Calculated properties

At the scalar-relativistic LDA level, the Sr–Ru pair (neutral atoms, isolated) (zero of energy at infinitely separated atoms, lowest electronic state obtained) (remark: not checked against measurements) shows an interaction energy ΔE_int at 1.4 Å of 22.98 eV, an interaction energy ΔE_int at 1.5 Å of 12.24 eV, an interaction energy ΔE_int at 1.6 Å of 5.592 eV, an interaction energy ΔE_int at 1.8 Å of -0.599 eV, an interaction energy ΔE_int at 2 Å of -2.288 eV and an interaction energy ΔE_int at 2.2 Å of -2.684 eV. At the RPBE//r²SCAN+rVV10 level, the reaction HF(g) → F(surface) + 1/2 H2(g) on initially bare Si0.5Ge0.5(100), with buckled dimers (p(2×2)), after adsorbing 3.3 F per nm² (in-plane supercell area: 1.23 nm2) (remark: r2SCAN+rVV10 missed its lab check on metals; one random arrangement of the alloy) shows a coverage-averaged reaction energy, 0 → this coverage of -1.47 eV. According to optB86b-vdW, a parallel bilayer of WSe2 sliding from AbA BcB to AbA CaC stacking (at -4% biaxial strain, sites lettered from the bottom, anions in capitals) (remark: the same calculation in r2SCAN+rVV10 missed its lab check; sensitive to the choice of valence shells) has a width of a shear domain wall in the Frenkel–Kontorova model of 4.98 nm. According to r²SCAN-D4//ωB97X-D3(BJ), the gas-phase dissociative electron attachment e⁻ + TiCl2(OEt) → TiCl(OEt)⁻ + Cl (remark: not checked against measurements) has a thermochemical threshold at 0 K of 4.19 eV. According to HISS, fluorine incorporated in place of oxygen in an amorphous In-Zn-O network (In-to-Zn ratio of 1 to 5) (replacing O that was bonded to Zn at 1.94, 1.94, 1.96 and 1.96 Å, Fermi energy at the conduction band edge, with respect to ½F₂ and ½O₂) (remark: a learned potential made the glass; not checked against measurements; one site in one model; includes a lasting rearrangement of the glass) has a formation energy in charge state +1 of -0.40 eV and a formation energy in charge state -1 of 0.35 eV. At the r²SCAN with semicore states level, a Zn atom (bonded to 4 O at 1.93 to 2.05 Å) in amorphous indium-zinc oxide (1:1 In:Zn) (melt-quench model no. 1, without defects) (remark: such values missed their lab check; a learned potential made the glass) shows a ⁶⁷Zn NMR quadrupolar coupling parameter C_Q of 22.4 MHz. According to HSE06 (partly with r²SCAN force constants) + T-matrix and Boltzmann transport, Y on the Zn site in rhombohedral GaInZnO₄ (R3m, #160) (ordered host, 1×10²⁰ defects per cm³ in charge state +1, excluding free-carrier scattering) (remark: the same calculation in r2SCAN missed its lab check on dopants that give free carriers; the defect's scattering is probably a little low; the real, disordered material conducts heat much less well) has an in-plane (⊥ c) lattice thermal conductivity at 300 K of 23.3 W/(m·K) and a κ_ph(300 K) along c of 17.1 W/(m·K). According to RPBE on r²SCAN+rVV10 geometries, a shorted capacitor of wurtzite Al0.67Sc0.33N (0001) on Pt(111) and under Ti-ended TiN(111) (8 cation planes thick, ordered alloy with zigzag chains of the rarer cation, fcc Pt and rock-salt TiN strained to fit the film, abrupt single-domain model, polarized away from the top interface) (remark: not checked against measurements; the top electrode is strained by up to 5.6%) has an out-of-plane electric field in the film (negative when opposite to the polarization) of 8.1 MV/cm.